Simulation summary

tetragonal V3Ti in P4/nmm by DFT (r2SCAN) -> root-mean-square Fermi velocity 2.39 10⁵ m/s, plasma frequency along a 3.98 eV, plasma frequency along b 3.98 eV, plasma frequency along c 2.34 eV
rhombohedral Sc2SeS in R-3m by DFT (r2SCAN) -> root-mean-square Fermi velocity 4.79 10⁵ m/s, plasma frequency along a 4.38 eV, plasma frequency along b 4.38 eV, plasma frequency along c 2.53 eV
orthorhombic TaHfN2 in Pbcm by DFT (r2SCAN) -> root-mean-square Fermi velocity 4.82 10⁵ m/s, plasma frequency along a 1.82 eV, plasma frequency along b 3.58 eV, plasma frequency along c 5.41 eV
rhombohedral Hf4C3N in R-3m by DFT (r2SCAN) -> root-mean-square Fermi velocity 8.55 10⁵ m/s, plasma frequency along a 5.19 eV, plasma frequency along b 5.19 eV, plasma frequency along c 3.59 eV